DFT results

[DFT-PBEsol] AlHf4C2Se (space group P-6m2, No. 187), (0001)-plane biaxial strain: +1.5%: volume = 16 Å³/atom
[PET-OMAD-S (machine-learned potential)] Pb3Zn2S2Te3 (space group Cm): volume = 30 Å³/atom
[DFT (r2SCAN)] ordered Ge1.25Si1.75C (space group Pm, No. 6), P = 5 GPa: volume = 15 Å³/atom
[DFT-PBEsol] Ba3SiSe (space group Imma, No. 74): volume = 42 Å³/atom